the Bethe-Salpeter equation (on r²SCAN's bands) gives Ga2SiF6 (space group Fm-3m, cubic) a Bethe-Salpeter binding energy Eb of the first singlet exciton of 0.844 eV, an energy of the first bright exciton relative to the lowest singlet exciton of 0.000 meV, a total oscillator strength per unit volume of the lowest-energy bright exciton of 13.49 per nm³, a f_osc (first bright exciton, optimal polarization) of 13.5 per nm³ and an E(S1) − E(T1) of 1541.6 meV. the Bethe-Salpeter equation (on r²SCAN's bands) predicts that RbIrPbH6 (space group F-43m) has a Bethe-Salpeter binding energy Eb of the first singlet exciton of 0.271 eV, an energy of the first non-dark singlet exciton relative to the lowest singlet of 0.000 meV and an E(S1) − E(T1) of 87.2 meV.